formula; system; method; remark; result
clean (111) facet of Cu; reaction HfCp(OMe)3 → Hf(OMe)3* + C5H5* (HfCp(OMe)3 = (cyclopentadienyl)trimethoxohafnium), 0.88 nm² supercell, gas pressure 10 Pa; transition-state theory on r²SCAN+rVV10; "this method missed its lab check on sticking probabilities; crowded by its periodic images; the product can fall back, so it assumes a further step that takes 1 s"; "log10 of the net rate per site in s⁻¹, ignoring competing reactions (150 °C) 3.0; log10 of the net rate per site in s⁻¹, ignoring competing reactions (250 °C) 1.6; log10 of the net rate per site in s⁻¹, ignoring competing reactions (350 °C) -0.4; log10 of the net rate per site in s⁻¹, ignoring competing reactions (450 °C) -2.1"
clean (110) facet of W; "reaction MoF6 → MoF5* + F* at a full inhibitor layer of ethanol (bound by EtOH → C2H5O* + ½ H2; 6.7 per nm²), less one molecule per cell,, 1.48 nm² supercell, gas pressure 10 Pa"; transition-state theory on optB88-vdW//r²SCAN+rVV10; "not checked against measurements; each molecule is taken to wait as the bound ion; from a constrained structure, not a true saddle; the adsorbed precursor is ionized, so this holds only at about one per cell; the inhibitors move aside, over an unknown barrier; the reference layer relaxed to a lower form; the top may be a constrained point on the way into the layer; with estimated vibrations"; "log10 of the net rate per site in s⁻¹, ignoring competing reactions (250 °C) -0.4; log10 of the net rate per site in s⁻¹, ignoring competing reactions (400 °C) -0.6; log10 of the net rate per site in s⁻¹, ignoring competing reactions (550 °C) -1.7"
clean TiN(100) surface; "reaction ZnEt2 → ZnEt* + Et* (ZnEt2 = diethylzinc) at a full inhibitor layer of butanethiol (bound by BuSH → C4H9S* + ½ H2; 5.6 per nm²), less one molecule per cell,, 1.78 nm² supercell, gas pressure 10 Pa"; transition-state theory on rev-vdW-DF2//r²SCAN+rVV10; "not checked against measurements; from a constrained structure, not a true saddle; other bonds change too; the inhibitors move aside, over an unknown barrier; the product can fall back, so it assumes a further step that takes 1 s; the reference layer relaxed to a lower form; the top may be a constrained point on the way into the layer; with estimated vibrations"; "log10 of the net rate per site in s⁻¹, ignoring competing reactions (150 °C) -14.9; log10 of the net rate per site in s⁻¹, ignoring competing reactions (250 °C) -14.6; log10 of the net rate per site in s⁻¹, ignoring competing reactions (350 °C) -14.4"
amorphous SiO2 with 4.1 OH per nm²; "reaction C5H10F3OSi* + H* → C5H11F3OSi at a full inhibitor layer of (dimethylamino)dimethyl(3,3,3-trifluoropropyl)silane (bound by SiMe2(C2H4CF3)(NMe2) + H* → SiC5H10F3* + C2H7N; 2.1 per nm²), 1.45 nm² cell"; transition-state theory on r²SCAN+rVV10; "this method missed its lab check on layers' densities and losses; no saddle was found; one patch of a glass that a learned potential made; the reference surface relaxed to a lower form; the slab has a lower form"; "log10 of the net rate per site in s⁻¹, ignoring competing reactions (150 °C) -14.8; log10 of the net rate per site in s⁻¹, ignoring competing reactions (250 °C) -8.3; log10 of the net rate per site in s⁻¹, ignoring competing reactions (350 °C) -3.9; log10 of the net rate per site in s⁻¹, ignoring competing reactions (450 °C) -0.7"